First-principles data

compound, symmetry, method, remark, mixing energy relative to Cs2NaInCl6 and Cs2NaInBr6 in the Fm-3m structure [meV per atom]
Cs2NaInBr3Cl3, Fmm2, DFT-HSE06, doubtful: it includes the strain energy of another functional's geometry, 4.158